Calculated properties

Q: What does r2SCAN give for a Zn atom (bonded to 4 O at 1.90 to 2.05 Å) in amorphous InZnO_x (In/Zn = 1/2) (non-defective cell, melt-quench realization 5) (remark: such values missed their lab check; a learned potential made the glass)?
A: The ⁶⁷Zn C_Q is 26.2 MHz and the η (EFG) is 0.42.

Q: What does DD-r²SCAN give for the B_i defect in low quartz (silicon(IV) oxide) (spin magnetic moments of 1 and 0 μB in charge states +2 and +1, respectively, metastable in charge state +1) (remark: one charge is never the lowest (negative U); such values missed their lab check)?
A: The reorganization energy in charge state +2, from the optimized geometry of charge state +1 is 3.39 eV and the reorganization energy in charge state +1, from the optimized geometry of charge state +2 is 2.49 eV.

Task: estimate the PBEsol result for C at the Σ3 (112)[1-10] symmetric tilt grain boundary in bcc Ta (one solute atom per 0.80 nm²) (remark: the same calculation in r2SCAN missed its lab check).
Answer: E_seg,min (from a bulk Ta interstitial site, negative if bound) -0.52 eV

Task: estimate the r²SCAN on HSE06 geometries result for the Si_Zr–C_O center in monoclinic zirconium(IV) oxide (P21/c) (charge -1, spin 1/2, on the O site with 4 Zr at a mean 2.21 Å, about C1 symmetry, nucleus: C with 1 Si at 1.86 Å and 3 Zr at 2.35 to 2.57 Å, part of the defect and with the most spin) (remark: this charge is never the stable one; in a test radical the isotropic part was over 25% off the all-electron value).
Answer: isotropic ¹³C hyperfine coupling constant 106 MHz and ¹³C anisotropic hyperfine parameter b (A∥ = a + 2b) 60.8 MHz

Q: What does PBEsol on HSE06 geometries give for the Ti_Hf–Sn_Hf center in monoclinic hafnium(IV) oxide (charge -1, spin 1/2, about C1 symmetry, nucleus: Ti with 7 O at 2.02 to 2.28 Å, part of the defect and with the most spin)?
A: The atomic spin population (Voronoi partitioning) is 0.790 electrons.

Q: What does HSE06 ΔSCF on r²SCAN+rVV10 geometries give for a C atom (bonded to H, N and 2 C; one of 2 alike) of intact adsorbed SiH3(NiPr2) on bare (0001) β-Si3N4 (surface coverage 0.67 nm⁻²) (remark: its lab check passed, but had no case like this; the surface is metastable, as it has a lower form; at best metastable, as a reacted form is lower)?
A: The BE(C 1s) relative to E_vac of the surface prior to adsorption (single-line experimental calibration) is 292.27 eV.

Q: What does HSE06 give for an O vacancy with added H near the interface of amorphous HfO2 on amorphous Al2O3 (5.5 Å into the amorphous HfO2 from interface 1) (remark: one site in one model; a lower structure may be missing; the passivant doesn't stay bonded at the defect; includes a wider rearrangement of the stack; an unsure charge correction; not checked against measurements)?
A: The DFT reaction energy of passivation against H2 molecules, E_F at mid-gap in amorphous HfO2 (negative values exothermic) is -0.50 eV.

Task: estimate the r2SCAN result for Fe on Ga's site next to interstitial Be in wurtzite GaN (P63mc) (charge +1, Cs symmetry, local vibrational mode: the 4th highest of 7, in a phonon gap).
Answer: fractional contribution to the mode's kinetic energy from the larger contributor of 2 nitrogen atoms 1.64 Å from the defect's beryllium 0.29, proportion of the vibrational mode's kinetic energy carried by an N neighbour 1.64 Å away from the Be of the defect (lesser share of 2 such neighbours) 0.26, fractional contribution to the kinetic energy of the mode from one nitrogen atom located 1.79 Å from the defect beryllium 0.18, mode kinetic energy fraction on the defect Be 0.12, kinetic energy distribution (KED) fraction for one gallium atom 2.27 Å from the defect's beryllium 0.03 and kinetic energy distribution (KED) fraction for one gallium atom 2.28 Å from the defect's beryllium 0.02